Q: What does optB88-vdW give for YNbN2 (space group R-3m)?
A: The DOS near E_F (about ±0.2 eV) is 0.386 states/eV per atom and the Fermi velocity averaged over the Fermi surface is 5.138 10⁵ m/s.

Task: estimate the r2SCAN meta-GGA result for LaZn2P2 (space group #139).
Answer: DOS near E_F (about ±0.2 eV) 0.278 states/eV per atom, directionally averaged bare plasma frequency 3.266 eV, intraband plasma energy for polarisation parallel to the basal plane 3.248 eV, Drude ħω_p (c-axis component) 3.301 eV, orientation-averaged ρλ product 25.43 10⁻¹⁶ Ω m² and basal-plane ρλ 25.80 10⁻¹⁶ Ω m²

Q: What does TM give for BaInGa3 (space group #119)?
A: The DOS near E_F (about ±0.2 eV) is 0.224 states/eV per atom.

Task: estimate the LDA (VWN) result for W2GaC (space group #160).
Answer: DOS near E_F (about ±0.2 eV) 0.634 states/eV per atom and Fermi velocity averaged over the Fermi surface 4.303 10⁵ m/s

Q: What does DFT-LDA give for MgCuPdZn (space group F-43m)?
A: The DOS near E_F (about ±0.2 eV) is 0.326 states/eV per atom and the Fermi velocity averaged over the Fermi surface is 10.59 10⁵ m/s.

Q: What does DFT (PBEsol) give for HfCo3B (space group #221) (remark: doubtful: the average over energy may be far from the value at the Fermi level itself, and can even change the other way)?
A: The DOS near E_F (about ±0.2 eV) is 0.299 states/eV per atom.

Task: estimate the r2SCAN+SOC result for MgZrZn (space group #129).
Answer: DOS near E_F (about ±0.2 eV) 0.541 states/eV per atom

Q: What does DFT (PBEsol) give for SrHfPt2 (space group #123)?
A: The DOS near E_F (about ±0.2 eV) is 0.546 states/eV per atom and the Fermi velocity averaged over the Fermi surface is 5.048 10⁵ m/s.

Q: What does DFT-LDA give for ZrNbSb (space group #139) ((100)-plane biaxial strain: -2%)?
A: The DOS near E_F (about ±0.2 eV) is 0.557 states/eV per atom.

Task: estimate the OFR2 result for TaNb4N5 (space group #38) (with the lattice vectors of TaW4N5).
Answer: DOS near E_F (about ±0.2 eV) 0.080 states/eV per atom

Q: What does DFT-LDA give for Hf2S2SeTe (space group #156)?
A: The DOS near E_F (about ±0.2 eV) is 0.256 states/eV per atom.

Q: What does DFT (PBEsol) give for La2FeZnO6 (space group #148)?
A: The DOS near E_F (about ±0.2 eV) is 0.562 states/eV per atom, the near-E_F spin polarization is -99.96 % and the largest on-site spin moment is 1.639 μB.

Task: estimate the SCAN result for MgHf2C (space group #160).
Answer: DOS near E_F (about ±0.2 eV) 0.570 states/eV per atom, Fermi velocity averaged over the Fermi surface 3.527 10⁵ m/s and ΔE (vs. P63/mmc phase) 7.80 meV atom⁻¹

Q: What does BEEF-vdW give for Pt3Au2 (space group #166)?
A: The DOS near E_F (about ±0.2 eV) is 1.064 states/eV per atom.

Task: estimate the r2SCAN meta-GGA result for Ir2NiGa (space group #123).
Answer: DOS near E_F (about ±0.2 eV) 0.765 states/eV per atom, Fermi velocity averaged over the Fermi surface 3.426 10⁵ m/s, modulus of rigidity (Hill average) 98.73 GPa, isotropic Young's modulus in the Voigt–Reuss–Hill (VRH) scheme 264.4 GPa, C11 466.1 GPa and C12 116.5 GPa

Task: estimate the PBEsol+SOC result for Sr2Pd3 (space group #71).
Answer: DOS near E_F (about ±0.2 eV) 0.357 states/eV per atom